DFT results

Formula & Symmetry & Case & Method & Shortest P–Te bond length, q = -1 [Å] & Distance of the P atom from the lattice site, charge -1 [Å] \\
\hline
trigonal Te & P3$_1$21 & P$_{Te}$ & DD-RSH-CAM & 2.50 & 0.07 \\